Calculated properties

Ta3W2Fe (P4/mmm), aluminum-for-iron substitution (Al_Fe), on 1 of 4 sublattice sites by PBEsol → electronic density of states near the Fermi level (within about 0.4 eV) 0.677 states/eV per atom, spin polarization near the Fermi level 13.24 %, net spin magnetisation per cell 2.145 μ_B, largest on-site spin moment 1.201 μ_B
WAl5 (P6_322), antimony-for-tungsten substitution (Sb_W), on 1 of 8 sublattice sites by HSE06 → substitutional energy 4.3 eV
Rb2Na2ThO4 (C2/m), lead-for-sodium substitution (Pb_Na), on 1 of 6 sublattice sites by PET-OMat-S (machine-learned potential) → substitutional energy 1.2 eV
CaLa2In9 (P4/mmm), neutral In vacancy (site 2 of 4), 24-atom cell by PBEsol → electronic density of states near the Fermi level (within about 0.4 eV) 0.565 states/eV per atom
SrAuZnSi2 (100) surface (I-4m2), 4.3 Å thin film by r²SCAN+SOC → calculated energy band gap 0.0 eV
CdInPSe (R3m) by PBEsol → average electron effective mass 0.04 mₑ
ordered In0.5Ga0.5AlS3 (C2/c), neutral indium vacancy (V_In), 40 atoms per supercell, pure elements as reference by LDA (remark: doubtful: it includes the strain energy of another functional's geometry) → formation energy E_f 4.2 eV
TiV2Sn (P4_2/mmc), neutral antisite tin on the titanium sublattice (Sn_Ti), 32 atoms per supercell, pure elements as reference by HSE06 (remark: doubtful: it includes the strain energy of another functional's geometry) → formation energy E_f 0.6 eV
Mn4GeS8 (001) surface (F-43m), 13.9 Å thin film by SevenNet-0 (machine-learned potential) → surface energy σ 0.2 J m⁻²
TaMo8 (110) surface (I4/mmm), 20.0 Å thin film by HSE06 → E_vac − E_F 4.6 eV
BaCo2O3 (P2/m) by HSE06 → total magnetic moment per atom 0.3 μ_B/atom
Co3Pd2Ni3 (11-20) surface (R3m), 6.4 Å thin film by r²SCAN+rVV10 → total magnetic moment per atom 1.1 μ_B/atom
WCl4 (C2/m), tellurium-for-chlorine substitution (Te_Cl) (site 1 of 3), on 1 of 24 sublattice sites by r²SCAN+rVV10 → net spin magnetisation per cell 1 μ_B, largest on-site spin moment 0.265 μ_B
ordered MoS1.25Se0.5Te0.25 (Pm), two-dimensional crystal, thickness of 3 layers by vdW-DF-cx (remark: doubtful) → ionization energy 4.4 eV
Sc3Mn2PdGe3 (Amm2) by HSE03 (remark: not the ground state) → calculated energy band gap 0.0 eV
Zr4C2SbS (11-20) surface (P-6m2), 5.1 Å thin film by HSE06 → calculated energy band gap 0.0 eV